HfTiVSe6 (P3m1) by PBEsol+SOC -> D(E) averaged from about 0.2 eV below to about 0.2 eV above EF 0.377 states/eV per atom, maximum local spin moment 1.211 μB, magnitude of the largest atomic orbital magnetic moment 0.014 μB
Mo2SnGe (R3m) by PET-OMat-S (machine-learned potential) -> volume 17 Å^3/atom